First-principles data

When P21/c-phase HfO2 with 6.25% of cation sites La, 6.25% of cation sites Y and 3.12% of O sites vacant to compensate charge (zero stress, one Hf28La2Y2O62 special quasirandom structure (SQS)) is calculated with hybrid DFT (HSE06) (remark: not checked against measurements), the calculated band gap (counting any defect levels) is 5.09 eV. When N on O's site next to N on O's site in rutile SnO2 [P42/mnm] (in its lowest form at each charge) is calculated with DFT (r2SCAN) (remark: the supercell may bias an open shell's anisotropy; not checked against measurements), the lowest principal value of the elastic dipole (positive if it expands the crystal) (charge -1, Fermi level at the valence band top) is 5.3 eV, the middle principal value of the elastic dipole (positive if it expands the crystal) (charge -1, Fermi level at the valence band top) is 8.6 eV and the highest principal value of the elastic dipole (positive if it expands the crystal) (charge -1, Fermi level at the valence band top) is 8.7 eV. When an oxygen dopant on an arsenic site (OAs) in B3 AlAs (q = -1) is calculated with DFT (r2SCAN) (remark: such values missed their lab check, which had only other elements), the initial-state Al 2p binding-energy shift from the perfect crystal (mean over 2 atoms 1.8 Å from the defect's centre) is 0.18 eV, the initial-state Al 2p binding-energy shift from the perfect crystal (one atom 2.0 Å from the defect's centre) is 0.10 eV, the initial-state Al 2p binding-energy shift from the perfect crystal (one atom 3.1 Å from the defect's centre) is -0.76 eV, the initial-state Al 2p binding-energy shift from the perfect crystal (one atom 3.9 Å from the defect's centre) is -0.30 eV, the initial-state Al 2p binding-energy shift from the perfect crystal (mean over 2 atoms 4.1 Å from the defect's centre) is -0.38 eV and the initial-state Al 2p binding-energy shift from the perfect crystal (mean over 2 atoms 5.4 Å from the defect's centre) is -0.42 eV. We ran DFT (r2SCAN) on monoclinic P21/c Hf0.5Zr0.5O2 with 9.38% cation-site Pb doping and 4.69% of O sites vacant for charge compensation (zero stress, one Zr15Hf14Pb3O61 special quasirandom structure (SQS)) and found that its mean static permittivity (at fixed strain) is 21.8, its lowest principal static permittivity (at fixed strain) is 19.1, its middle principal static permittivity (at fixed strain) is 22.0 and its highest principal static permittivity (at fixed strain) is 24.3. When the reaction MoOCl4* + SiCl3* → MoOCl3* + SiCl4* on Si-terminated tetragonal MoSi2(112) is calculated with rev-vdW-DF2 (remark: this method puts whole depositions too far uphill; the surface itself rearranges), the reaction energy (each species adsorbed separately) is 0.09 eV. We ran r2SCAN+rVV10 on individual W atom on free-standing graphene with a pore-6 defect (six atoms of one ring removed) and 6 N substitutionals on the rim sites (remark: this method missed its lab check) and found that its binding energy (at its deepest site, against the free atom, positive if bound) is 5.82 eV, its energy relative to bulk W (at its deepest site) is 2.54 eV and its energy relative to an adatom on the pristine sheet (at its deepest site) is -5.22 eV. When site-exchange disorder in IrAl [Pm-3m] (long-range order parameter S = 0.51, with 1 fully ordered and 0 fully disordered, static lattice, directionally averaged) is calculated with PBEsol + Kubo-Greenwood (remark: not checked against measurements; spin-orbit coupling, which is left out, would probably raise it; the lattice partly rebuilt itself on relaxing; a cell changed shape, which a film might not allow; not fully relaxed), the residual resistivity is 211 μΩ cm. We ran r2SCAN-D4//PBE0-D3(BJ) on the gas-phase reaction Sn(SiMe3)4 → Sn(SiMe3)3 + SiMe3 and found that its bond dissociation enthalpy at 298 K is 257.7 kJ/mol. We ran PBE0-D3(BJ)//ωB97X-D3(BJ) on the gas-phase ion-pair formation e⁻ + TaO2Cl → TaOCl⁺ + O⁻ + e⁻ (remark: not checked against measurements) and found that its thermochemical threshold energy at 0 K is 13.34 eV. When gaseous SiMe2(iBu)⁺ (singlet, cation of: isobutyldimethylsilicon) is calculated with ωB97X-D3(BJ), the zero-point energy is 5.353 eV. When oxygen at an interstitial site (O_i) in 4H-SiC (4H polytype, charge 0, on the C site with 4 Si at 1.88 to 1.90 Å, atom: C with 1 O at 1.41 Å and 3 Si at 1.84 to 1.87 Å, 1.4 Å from the defect) is calculated with PBEsol ΔSCF on r2SCAN geometries (remark: such values missed their lab check), the core-level C 1s binding-energy shift (relative to the same site in the perfect crystal) is 0.94 eV and the core-level C 1s binding-energy shift (relative to the mean over C's sites in the perfect crystal) is 0.91 eV. When gaseous NbOCl2⁺ (singlet, cation of: dichlorooxoniobium) is calculated with ωB97X-D3(BJ), the Hirshfeld charge on the Nb atom is 1.22 e, the Hirshfeld charge on the O atom is -0.23 e and the Hirshfeld charge on each Cl atom is 0.01 e. We ran r2SCAN+rVV10 on Mo(CO)6 adsorbed on a full inhibitor layer of pivalic acid (bound by tBuCOOH + NH2* → C5H9O2* + NH3; 3.4 per nm²) on amorphous Si3N4 with surface densities of 4.3 NH2 and 4.3 NH per nm² (1.16 nm² surface unit cell) (remark: one patch of a glass that a learned potential made; the slab has a lower form) and found that its shortest distance from the molecule's C to an inhibitor's H is 2.69 Å, its height of the precursor's Mo above the undisturbed layer's top heavy atom is 2.9 Å and its net Bader charge of the adsorbed molecule is -0.02 e. We ran r2SCAN+rVV10 on Ge-substituted Pca2₁ Hf0.5Zr0.5O2, 6.25% of cation sites ((001) film with εxx = εyy = +1% in the film plane, one Hf15Zr15Ge2O64 SQS supercell, homogeneous reversal, former spacer layers carrying the polarization afterwards and former polar layers acting as spacers) (remark: not checked against measurements; the path passes a structure below both polar states) and found that its switching barrier is 13.3 meV per formula unit. When the dissociation of adsorbed CCHC into adsorbed CHC and C on Si/Ti-terminated C54 TiSi2(131) (a < b < c setting) is calculated with harmonic transition-state theory on optB88-vdW//rev-vdW-DF2 (remark: the same calculation in rev-vdW-DF2 missed its lab check on barriers; the barrier may be too low, as DFT didn't follow the whole path), the log10 of the forward rate constant in s⁻¹ (200 °C) is -1.6, the log10 of the forward rate constant in s⁻¹ (300 °C) is 1.1 and the log10 of the forward rate constant in s⁻¹ (400 °C) is 2.9. When the reaction 2 Ni(dmap)2(g) + SiH3N(CH3)2(g) → Ni2Si(s) + 4 CH3N(CH3)CH2C(CH3)O(g) + CH3NCH2(g) + 4 H2(g) (dmap: 1-dimethylamino-2-propoxide) is calculated with ωB97M(2) with measured sublimation enthalpies and rev-vdW-DF2's formation energy of the solid (remark: the same calculation in ωB97M-V missed its lab check), the reaction enthalpy at 298 K is 2.88 eV. When a C atom (in C4H10AlO; bonded to H, O and 2 C) of reacted AlMe2(OiPr) (split into C4H10AlO (on Ir and O) and CH3 (on O)) on Ir(111)-(2×2)-O (θ = 1/4, fcc sites) (areal coverage of 0.98 per square nanometer) is calculated with RPBE ΔSCF on r2SCAN+rVV10 geometries (remark: not checked against measurements; other products may be lower), the core-level C 1s binding-energy shift (relative to C bonded to H, O and 2 C in gaseous AlMe2(OiPr), after adding the adsorbate-free surface's work function) is -0.39 eV. When the gas-phase ion-pair formation e⁻ + Pd(allyl)2 → Pd(allyl)⁺ + allyl⁻ + e⁻ is calculated with B2GP-PLYP-D3(BJ)//ωB97X-D3(BJ) (remark: not checked against measurements), the thermochemical threshold energy at 0 K is 8.95 eV. When Zn and Zr co-doped wurtzite GaN (12.5% and 12.5% of cation sites, respectively) (fully relaxed, one Ga36Zn6Zr6N48 SQS, lowest unconstrained polarization switching pathway found for 48 f.u.) is calculated with DFT (LDA) (remark: not checked against measurements), the switching barrier is 92.4 meV per formula unit. When perovskite BaZrO3:Ca (4 Ca_Ba per 8 f.u.) (unstressed Pm structure, one quasi-random configuration, a ≤ b ≤ c in pseudocubic notation) is calculated with r2SCAN+rVV10 (remark: not checked against measurements; the perovskite cell's tilts and polarity may come from its cation order; includes local shifts around the defects), the mean polar displacement of Zr along a is 0.032 Å, the mean polar displacement of Zr along b is 0.018 Å and the mean polar displacement of Zr along c is 0.000 Å. We ran PBE0-D3(BJ)//ωB97X-D3(BJ) on the gas-phase dissociative electron attachment e⁻ + RuCpH → RuH⁻ + Cp (remark: not checked against measurements) and found that its thermochemical threshold energy at 0 K is 3.00 eV. When gas-phase Mo(C2H4)(CO)2⁺ production via e⁻ + Mo(C2H4)(CO)3 → Mo(C2H4)(CO)2⁺ + CO + 2e⁻ is calculated with ωB97M-V//ωB97X-D3(BJ) (remark: not checked against measurements; far from the other functionals; a ground state's spin is unsure), the thermochemical threshold energy at 0 K is 8.74 eV. We ran optB88-vdW on rev-vdW-DF2 geometries on an ordered monolayer of the amine C10H6F17N (R-NH2 → RNH2*, R = 1H,1H,2H,2H-perfluorodecyl) on clean Cu2O(111) (2.15 molecules per square nanometre, with 2 in the computational cell) (remark: this kind of calculation missed its lab check; such changes were mostly too negative; a non-stoichiometric surface may be more stable; includes a rearrangement of the surface) and found that its change in work function on coating (the step in the vacuum level, with no band bending) is -1.24 eV. When AlH(CH3)* on RuAl(100) (Al-terminated) with 22.3 Ru per nm² pre-adsorbed (1.07 nm² surface supercell) is calculated with RPBE//rev-vdW-DF2 (remark: the same calculation in rev-vdW-DF2 missed its lab check on clean surfaces; a bond is so stretched that an adsorbate may be little more than its pieces; the program warned about an electronic state; the layer is metastable), the formation energy (against Al(s) and CH4(g)) is -1.77 eV and the change in adsorption energy from the clean surface (positive if weaker) is -2.31 eV.